DFT results

| crystal | system | method | remark | impurity segregation energy with respect to the substitutional position in bulk Mo (negative = attractive) [eV] |
|---|---|---|---|---|
| Ru at the Σ7 (321)[1̄11] symmetric tilt grain boundary in bcc Mo | solute swapped for a Mo atom 0.8 Å from the plane of the boundary, one per 0.93 nm² of boundary area | r2SCAN | this method missed its lab check | -0.55 |